Computed values

TiTaC2 (No. 12) by PET-OMAD-S (machine-learned potential) -> cell volume per atom 10.4 Å³ per atom